Simulation summary

- aqueous conversion of [Zr(C6H5O7)(OH)2(H2O)2]⁻ (capped octahedral, singlet, ligand bound by 1 alcohol O and 2 carboxyl O, protonated at carboxyl O) to [Zr(C6H5O7)(OH)2(H2O)]⁻ (octahedral, singlet, ligand bound by 1 alcohol O and 2 carboxyl O, protonated at carboxyl O), balanced by liquid water; ligand, in any protonation state: citrate: ωB97M-V/SMD//B3LYP-D4 with no outer waters (remark: not checked against measurements) ΔG⦵ at 25 °C -5.6 kJ mol⁻¹
- aqueous conversion of [Ce(SO4)(H2O)7]²⁺ (tricapped trigonal prismatic, singlet, ligand bound by 2 sulfuryl O) to [Ce(SO4)(H2O)7]²⁺ (square antiprismatic, singlet, ligand bound by 1 sulfuryl O), ligand, in any protonation state: sulfate: LC-ωPBE-D3(BJ)/SMD//B3LYP-D4 with no outer waters (remark: not checked against measurements) ΔG⦵ at 25 °C -2.9 kJ mol⁻¹
- aqueous conversion of [La(C2H3O2)(OH)(H2O)7]⁺ (tricapped trigonal prismatic, singlet, ligand bound by 1 carboxyl O) to [La(C2H3O2)(OH)(H2O)4]⁺ (capped octahedral, singlet, ligand bound by 2 carboxyl O), balanced by liquid water; ligand, in any protonation state: acetate: ωB97M-V/SMD//B3LYP-D4 with 12 explicit outer waters and a learned potential's vibrations (remark: not checked against measurements; unsure by about 10 kJ/mol) ΔG⦵ at 25 °C 31.0 kJ mol⁻¹
- aqueous conversion of [Cd(C2H7NO)(OH)(H2O)4]⁺ (octahedral, singlet, ligand bound by 1 amine N, protonated at alcohol O) to [Cd(C2H7NO)(OH)(H2O)2]⁺ (square pyramidal, singlet, ligand bound by 1 alcohol OH and 1 amine N, protonated at coordinated alcohol O), balanced by liquid water; ligand, in any protonation state: ethanolamine: LC-ωPBE-D3(BJ)/SMD//B3LYP-D4 with no outer waters (remark: not checked against measurements) ΔG⦵ at 25 °C -20.3 kJ mol⁻¹
- aqueous conversion of [Y(C2H4O7P2)(H2O)4]⁻ (capped trigonal prismatic, singlet, ligand bound by 3 phosphoryl O, protonated at alcohol O) to [Y(C2H5O7P2)(OH)(H2O)6]⁻ (capped square antiprismatic, singlet, ligand bound by 2 phosphoryl O, protonated at alcohol O and phosphoryl O), balanced by liquid water; ligand, in any protonation state: 1-hydroxyethane-1,1-diphosphonate: ωB97M-V/SMD//B3LYP-D4 with 12 explicit outer waters and a learned potential's vibrations (remark: not checked against measurements; unsure by about 10 kJ/mol) ΔG⦵ at 25 °C 28.0 kJ mol⁻¹
- aqueous conversion of [Hf(C5H9NO2)(OH)4(H2O)] (octahedral, singlet, ligand bound by 1 carboxyl O, protonated at amine N) to [Hf(C5H8NO2)(OH)3(H2O)] (octahedral, singlet, ligand bound by 1 amine N and 1 carboxyl O), balanced by liquid water; ligand, in any protonation state: L-prolinate: r2SCAN-D4/SMD//B3LYP-D4 with no outer waters (remark: not checked against measurements) ΔG⦵ at 25 °C -3.9 kJ mol⁻¹
- the aqueous conversion of [Zn(C3H4N2)2(OH)(H2O)]⁺ (distorted tetrahedral, singlet, ligand bound by 2 ring N, protonated at ring N ×2) to [Zn(C3H4N2)2(OH)(H2O)2]⁺ (trigonal bipyramidal, singlet, ligand bound by 2 ring N, protonated at ring N ×2), balanced by liquid water; ligand, in any protonation state: imidazole: r2SCAN-D4/SMD//B3LYP-D4 with no outer waters (remark: not checked against measurements) ΔG⦵ at 25 °C 10.6 kJ mol⁻¹
- aqueous conversion of [Ti(C6H4O2)2(OH)2]²⁻ (distorted octahedral, singlet, ligand bound by 4 phenolic O) to [Ti(C6H4O2)(C6H5O2)(OH)3]²⁻ (octahedral, singlet, ligand bound by 3 phenolic O, protonated at phenolic O), balanced by liquid water; ligand, in any protonation state: catecholate: ωB97M-V/SMD//B3LYP-D4 with no outer waters (remark: not checked against measurements) ΔG⦵ at 25 °C 28.4 kJ mol⁻¹
- aqueous conversion of [Au(C2HO4)(H2O)3]²⁺ (square planar, singlet, ligand bound by 1 carboxyl O, protonated at carboxyl O) to [Au(C2HO4)(H2O)2]²⁺ (square planar, singlet, ligand bound by 2 carboxyl O, protonated at carboxyl O), balanced by liquid water; ligand, in any protonation state: oxalate: LC-ωPBE-D3(BJ)/SMD//B3LYP-D4 with no outer waters (remark: not checked against measurements) ΔG⦵ at 25 °C -7.9 kJ mol⁻¹
- aqueous conversion of [Mg(C6H6O7)(H2O)3] (octahedral, singlet, ligand bound by 1 alcohol OH and 2 carboxyl O, protonated at carboxyl O and coordinated alcohol O) to [Mg(C6H6O7)(H2O)5] (octahedral, singlet, ligand bound by 1 carboxyl O, protonated at alcohol O and carboxyl O), balanced by liquid water; ligand, in any protonation state: citrate: ωB97M-V/SMD//B3LYP-D4 with no outer waters (remark: not checked against measurements) ΔG⦵ at 25 °C 31.1 kJ mol⁻¹
- the aqueous conversion of [Cd(C2H7O7P2)(H2O)4]⁺ (octahedral, singlet, ligand bound by 1 alcohol OH and 1 phosphoryl O, protonated at coordinated alcohol O and phosphoryl O ×3) to [Cd(C2H7O7P2)(H2O)5]⁺ (octahedral, singlet, ligand bound by 1 phosphoryl O, protonated at alcohol O and phosphoryl O ×3), balanced by liquid water; ligand, in any protonation state: 1-hydroxyethane-1,1-diphosphonate: ωB97M-V/SMD//B3LYP-D4 with no outer waters (remark: not checked against measurements) ΔG⦵ at 25 °C 6.0 kJ mol⁻¹
- the aqueous conversion of [Bi(H2PO4)2(H2O)4]⁺ (pentagonal pyramidal, singlet, ligand bound by 2 phosphoryl O, protonated at phosphoryl O ×4) to [Bi(H2PO4)2(H2O)6]⁺ (dodecahedral, singlet, ligand bound by 2 phosphoryl O, protonated at phosphoryl O ×4), balanced by liquid water; ligand, in any protonation state: phosphate: ωB97M-V/SMD//B3LYP-D4 with 12 explicit outer waters and a learned potential's vibrations (remark: not checked against measurements; unsure by about 10 kJ/mol) ΔG⦵ at 25 °C 3.0 kJ mol⁻¹
- aqueous conversion of [ReO3(C2H4O2)(OH)] (distorted trigonal bipyramidal, singlet, ligand bound by 1 carboxyl O, protonated at carboxyl O) to [ReO3(C2H3O2)(H2O)] (octahedral, singlet, ligand bound by 2 carboxyl O), balanced by liquid water; ligand, in any protonation state: acetate: ωB97M-V/SMD//B3LYP-D4 with no outer waters (remark: not checked against measurements) ΔG⦵ at 25 °C 0.9 kJ mol⁻¹
- aqueous conversion of [Zr(C4H4O6)(OH)(H2O)4]⁺ (distorted pentagonal bipyramidal, singlet, ligand bound by 1 alcohol O and 1 carboxyl O, protonated at alcohol O and carboxyl O) to [Zr(C4H4O6)(OH)(H2O)3]⁺ (capped trigonal prismatic, singlet, ligand bound by 1 alcohol OH and 2 carboxyl O, protonated at alcohol O and coordinated alcohol O), balanced by liquid water; ligand, in any protonation state: L-tartrate: LC-ωPBE-D3(BJ)/SMD//B3LYP-D4 with no outer waters (remark: not checked against measurements) ΔG⦵ at 25 °C 2.7 kJ mol⁻¹
- the aqueous conversion of [Y(NO3)(OH)(H2O)5]⁺ (dodecahedral, singlet, ligand bound by 2 O) to [Y(NO3)(OH)(H2O)6]⁺ (dodecahedral, singlet, ligand bound by 1 O), balanced by liquid water; ligand, in any protonation state: nitrate: ωB97M-V/SMD//B3LYP-D4 with 12 explicit outer waters and a learned potential's vibrations (remark: not checked against measurements; unsure by about 10 kJ/mol) ΔG⦵ at 25 °C 0.0 kJ mol⁻¹
- aqueous conversion of [Pt(CH3N5)(OH)4(H2O)] (octahedral, singlet, ligand bound by 1 ring N, protonated at ring N) to [Pt(CH2N5)(OH)3(H2O)2] (octahedral, singlet, ligand bound by 1 ring N), balanced by liquid water; ligand, in any protonation state: 5-aminotetrazolate: ωB97M-V/SMD//B3LYP-D4 with 12 explicit outer waters and a learned potential's vibrations (remark: not checked against measurements; unsure by about 10 kJ/mol) ΔG⦵ at 25 °C 17.0 kJ mol⁻¹
- the aqueous conversion of [Sn(C5H7O2)(OH)(H2O)] (distorted seesaw, singlet, ligand bound by 2 carbonyl O) to [Sn(C5H7O2)(OH)] (trigonal pyramidal, singlet, ligand bound by 2 carbonyl O), balanced by liquid water; ligand, in any protonation state: acetylacetonate: ωB97M-V/SMD//B3LYP-D4 with no outer waters (remark: not checked against measurements) ΔG⦵ at 25 °C -9.8 kJ mol⁻¹
- aqueous conversion of [Zn(CH2N5)(OH)(H2O)3] (distorted trigonal bipyramidal, singlet, ligand bound by 1 ring N) to [Zn(CH2N5)(OH)(H2O)2] (tetrahedral, singlet, ligand bound by 1 ring N), balanced by liquid water; ligand, in any protonation state: 5-aminotetrazolate: LC-ωPBE-D3(BJ)/SMD//B3LYP-D4 with no outer waters (remark: not checked against measurements) ΔG⦵ at 25 °C -10.3 kJ mol⁻¹
- the aqueous conversion of [WO2(C2H2O3)(OH)]⁻ (distorted square pyramidal, singlet, ligand bound by 1 alcohol O and 1 carboxyl O) to [WO2(C2H2O3)(OH)(H2O)]⁻ (octahedral, singlet, ligand bound by 1 alcohol O and 1 carboxyl O), balanced by liquid water; ligand, in any protonation state: glycolate: PBE0-D3(BJ)/SMD//B3LYP-D4 with no outer waters (remark: not checked against measurements) ΔG⦵ at 25 °C 20.6 kJ mol⁻¹
- aqueous conversion of [RuO2(C2H3O2)(OH)(H2O)] (trigonal bipyramidal, triplet, ligand bound by 1 carboxyl O) to [RuO(C2H3O2)(OH)3(H2O)] (octahedral, singlet, ligand bound by 1 carboxyl O), balanced by liquid water; ligand, in any protonation state: acetate: r2SCAN-D4/SMD//B3LYP-D4 with no outer waters (remark: not checked against measurements) ΔG⦵ at 25 °C 18.4 kJ mol⁻¹
- aqueous conversion of [Sr(C10H12N2O8)(H2O)3]²⁻ (tricapped trigonal prismatic, singlet, ligand bound by 2 amine N and 4 carboxyl O) to [Sr(C10H12N2O8)(H2O)]²⁻ (pentagonal bipyramidal, singlet, ligand bound by 2 amine N and 4 carboxyl O), balanced by liquid water; ligand, in any protonation state: ethylenediaminetetraacetate: PBE0-D3(BJ)/SMD//B3LYP-D4 with no outer waters (remark: not checked against measurements) ΔG⦵ at 25 °C -20.8 kJ mol⁻¹
- aqueous conversion of [Ce(C2H6O7P2)(H2O)6]⁺ (capped square antiprismatic, doublet, ligand bound by 1 alcohol OH and 2 phosphoryl O, protonated at coordinated alcohol O and phosphoryl O ×2) to [Ce(C2H6O7P2)(H2O)6]⁺ (square antiprismatic, doublet, ligand bound by 2 phosphoryl O, protonated at alcohol O and phosphoryl O ×2), ligand, in any protonation state: 1-hydroxyethane-1,1-diphosphonate: ωB97M-V/SMD//B3LYP-D4 with no outer waters (remark: not checked against measurements) ΔG⦵ at 25 °C 1.5 kJ mol⁻¹
- aqueous conversion of [Ce(C3H2O4)2(OH)(H2O)2]²⁻ (distorted pentagonal bipyramidal, doublet, ligand bound by 4 carboxyl O) to [Ce(C3H2O4)2(OH)(H2O)]²⁻ (octahedral, doublet, ligand bound by 4 carboxyl O), balanced by liquid water; ligand, in any protonation state: malonate: ωB97M-V/SMD//B3LYP-D4 with no outer waters (remark: not checked against measurements) ΔG⦵ at 25 °C -0.3 kJ mol⁻¹
- aqueous conversion of [Cu(C2H6O2)(H2O)2]⁺ (distorted T-shaped, singlet, ligand bound by 1 alcohol OH, protonated at alcohol O and coordinated alcohol O) to [Cu(C2H6O2)(H2O)3]⁺ (tetrahedral, singlet, ligand bound by 1 alcohol OH, protonated at alcohol O and coordinated alcohol O), balanced by liquid water; ligand, in any protonation state: ethylene glycol: PBE0-D3(BJ)/SMD//B3LYP-D4 with no outer waters (remark: not checked against measurements) ΔG⦵ at 25 °C 10.3 kJ mol⁻¹
- aqueous conversion of [Ni(C2H3O2)3(H2O)3]⁻ (octahedral, triplet, ligand bound by 3 carboxyl O) to [Ni(C2H3O2)3(H2O)]⁻ (octahedral, triplet, ligand bound by 5 carboxyl O), balanced by liquid water; ligand, in any protonation state: acetate: ωB97M-V/SMD//B3LYP-D4 with no outer waters (remark: not checked against measurements) ΔG⦵ at 25 °C -9.0 kJ mol⁻¹
- aqueous conversion of [Ce(C3H6NO2)(H2O)6]²⁺ (distorted dodecahedral, doublet, ligand bound by 2 carboxyl O) to [Ce(C3H6NO2)(H2O)7]²⁺ (capped square antiprismatic, doublet, ligand bound by 2 carboxyl O), balanced by liquid water; ligand, in any protonation state: β-alaninate: r2SCAN-D4/SMD//B3LYP-D4 with no outer waters (remark: not checked against measurements; Ce's f orbital was held fixed, which can move it by several kJ/mol) ΔG⦵ at 25 °C -0.2 kJ mol⁻¹
- aqueous conversion of [Te(C4H4O6)(OH)2] (seesaw, singlet, ligand bound by 1 alcohol O and 1 carboxyl O, protonated at alcohol O and carboxyl O) to [Te(C4H4O6)(OH)2(H2O)] (square pyramidal, singlet, ligand bound by 1 alcohol O and 1 carboxyl O, protonated at alcohol O and carboxyl O), balanced by liquid water; ligand, in any protonation state: L-tartrate: LC-ωPBE-D3(BJ)/SMD//B3LYP-D4 with no outer waters (remark: not checked against measurements) ΔG⦵ at 25 °C 13.1 kJ mol⁻¹
- aqueous conversion of [Sc(H3SiO4)(OH)(H2O)4]⁺ (octahedral, singlet, ligand bound by 1 O, protonated at O ×3) to [Sc(H3SiO4)(OH)(H2O)5]⁺ (capped trigonal prismatic, singlet, ligand bound by 1 O, protonated at O ×3), balanced by liquid water; ligand, in any protonation state: silicate: ωB97M-V/SMD//B3LYP-D4 with 12 explicit outer waters and a learned potential's vibrations (remark: not checked against measurements; unsure by about 10 kJ/mol) ΔG⦵ at 25 °C 35.0 kJ mol⁻¹
- the aqueous conversion of [CeO(C2H5NO2)(H2O)5]²⁺ (pentagonal bipyramidal, singlet, ligand bound by 1 carboxyl O, protonated at amine N) to [CeO(C2H5NO2)(H2O)4]²⁺ (pentagonal bipyramidal, singlet, ligand bound by 2 carboxyl O, protonated at amine N), balanced by liquid water; ligand, in any protonation state: glycinate: r2SCAN-D4/SMD//B3LYP-D4 with no outer waters (remark: not checked against measurements) ΔG⦵ at 25 °C -3.6 kJ mol⁻¹
- aqueous conversion of [Rh(C2H7NO)(H2O)4]³⁺ (octahedral, singlet, ligand bound by 1 alcohol OH and 1 amine N, protonated at coordinated alcohol O) to [Rh(C2H7NO)(H2O)5]³⁺ (octahedral, singlet, ligand bound by 1 amine N, protonated at alcohol O), balanced by liquid water; ligand, in any protonation state: ethanolamine: r2SCAN-D4/SMD//B3LYP-D4 with no outer waters (remark: not checked against measurements; a structure keeps a stray imaginary mode) ΔG⦵ at 25 °C 10.5 kJ mol⁻¹
- aqueous conversion of [VF(OH)2(H2O)3] (octahedral, triplet) to [VF(OH)2(H2O)2] (trigonal bipyramidal, triplet), H₂O(l) used to balance the equation: ωB97M-V/SMD//B3LYP-D4 with 12 explicit outer waters and a learned potential's vibrations (remark: not checked against measurements; unsure by about 10 kJ/mol) ΔG⦵ at 25 °C 5.0 kJ mol⁻¹
- aqueous conversion of [As(C3H2O4)(OH)2]⁻ (seesaw, singlet, ligand bound by 2 carboxyl O) to [As(C3H2O4)(OH)2]⁻ (trigonal pyramidal, singlet, ligand bound by 1 carboxyl O), ligand, in any protonation state: malonate: ωB97M-V/SMD//B3LYP-D4 with no outer waters (remark: not checked against measurements) ΔG⦵ at 25 °C 8.8 kJ mol⁻¹